[r²SCAN] Zr4RhCu (space group Cmmm): heat of formation = -0.37 eV per atom